4H-silicon carbide, substitutional P on the C site complexed with the H interstitial, 4H polytype, charge +1, spin 1/2, on the hexagonal site of C, about Cs symmetry, nucleus: C with 4 Si at 1.86 to 1.90 Å, 4.8 Å from the atom with the most spin
functional: HSE06
remark: this charge is never the stable one
principal ¹³C hyperfine coupling constant of smallest magnitude: 10.9 MHz
intermediate-magnitude principal value of the ¹³C hyperfine tensor: 11.0 MHz
¹³C hyperfine tensor eigenvalue with the largest absolute value: 19.0 MHz
core contribution to A_iso(¹³C): -2.48 MHz